Task: estimate the DD-PBE0 on HSE06 geometries result for Os_i in diamond cubic Si [Fd-3m] (charge -1, spin 1/2, about D2d symmetry, nucleus: Si with 4 Si at 2.35 to 2.36 Å, 5.95 Å from the atom with the most spin, mean of 8 alike) (remark: the isotropic part lacks core polarization).
Answer: isotropic ²⁹Si hyperfine coupling a -7.57 MHz and axial ²⁹Si hyperfine coupling b (A∥ = a + 2b) -0.64 MHz

Q: What does HSE give for Cr_Si in 4H-CSi (4H polytype, charge +1, spin 1/2, on the hexagonal site of Si, about C1 symmetry, nucleus: Si with 4 C at 1.88 to 1.90 Å, 3.1 Å from the atom with the most spin, mean of 2 alike) (remark: the isotropic part lacks core polarization)?
A: The isotropic ²⁹Si hyperfine coupling a is -28.0 MHz and the axial ²⁹Si hyperfine coupling b (A∥ = a + 2b) is -2.09 MHz.